rutile SnO2 [P42/mnm, #136]
functional: HSEsol
computed smallest direct gap: 2.671 eV
measured: band gap = 3.54 eV (rutile, 298 K, direct)

wurtzite SiGe
functional: B3LYP
computed smallest direct gap: 1.680 eV

In2AlN3 [P-3m1, #164], 8 GPa
functional: LDA
computed smallest direct gap: 1.430 eV

ZrP2S6 [Fdd2], +1.2% biaxial strain in the (100) plane
functional: PBE
computed smallest direct gap: 2.037 eV

Ga5AlAs6 [Cm, #8]
functional: HSE06@PBE
computed smallest direct gap: 1.337 eV

HfSiO4 [I-4, #82], in the GeSiO4 lattice
functional: HSE06
computed smallest direct gap: 7.035 eV

zinc-blende GaP [F-43m, #216]
functional: PBE0
computed smallest direct gap: 3.502 eV
measured: smallest direct gap = 2.78 eV (zincblende, 300 K, at zone centre)

KGe3P3 [Pmc21, #26], ε_biax = -1.2% in the (001) plane
functional: HSE03
computed smallest direct gap: 1.962 eV